1. aqueous Si–N cleavage of the Si(NH₂)(OH)₂-NH₂ cluster model of SiN_x with water as the reactant and H₃PO₄ as the promoter, 3 further explicit waters, etchant at 1 mol/L, associative path: ωB97M-V/C-PCM//B3LYP-D4 (remark: this method missed its lab check) Gibbs free energy of association of the separated reactants into the reactant complex at 25 °C -7.8 kJ mol⁻¹, Gibbs free energy of the first transition state (Si-O bond formation) relative to the separated reactants at 25 °C 4.2 kJ mol⁻¹, ΔG of the first intermediate (adduct) vs. separated reactants at 25 °C -10.0 kJ mol⁻¹, relative Gibbs energy of TS2 (hydrogen transfer, 25 °C, separated reactants as zero) -0.2 kJ mol⁻¹, second-intermediate free energy referenced to the free reactants (adduct, 25 °C) -11.5 kJ mol⁻¹, Gibbs energy ΔG of transition state 3 (involving 2 hydrogen transfers) at 25 °C referenced to the reactants at infinite separation 3.4 kJ mol⁻¹
2. Pt_5 cluster on monolayer WSe₂, lowest form found, unreacted with the surface: DFT-PBEsol (remark: the same calculation in r2SCAN+rVV10 missed its lab check; the program warned about an electronic state; a cluster changed between flat and heaped in this method; the flat form may be barely stable, or a saddle) Eb = (E_slab + n E_atom − E_cluster/slab)/n 4.17 eV